The initial uptake of (ethylcyclopentadienyl)(pyrrolyl)ruthenium with no inhibitor on bare tungsten(110) versus amorphous SiO2, OH coverage 4.1 nm⁻² (partial pressure of the precursor: 10 Pa) was studied in transition-state theory on rev-vdW-DF2//r²SCAN+rVV10 (no better than guessing on published processes) (remark: this method missed its lab check on sticking probabilities; first steps on ideal surfaces, not a film's selectivity; one patch of a glass that a learned potential made; the slab has a lower form; this approach missed its lab check on selectivity; uptake on SiO2 is rough; uptake on W(110) may be too high), where its log10 of the uptake rate ratio of W(110) to SiO2 at 250 °C equals 5.6 and its log10 of the uptake rate ratio of W(110) to SiO2 at 350 °C equals 4.8.